DFT results

gas-phase reaction Nb(CH3O)5 + N2H4 → Nb(NH2NH)(CH3O)4 + CH3OH
functional: r2SCAN-D4//ωB97X-D3(BJ)
remark: the same calculation in ωB97M-V missed its lab check on transition metals' reaction enthalpies
ΔH of reaction at 298 K: 27.4 kJ mol⁻¹